With r2SCAN meta-GGA, we obtain for Ca3Ni3Al (space group Cmcm) a mean Bader atomic volume of calcium of 15.0 Å3, a mean Bader atomic volume of nickel of 26.1 Å3 and a mean Bader atomic volume of aluminum of 17.0 Å3.

With HSE06 hybrid DFT, we obtain for MgCuAs (space group P63mc) a calculated electronic band gap of 0.32 eV.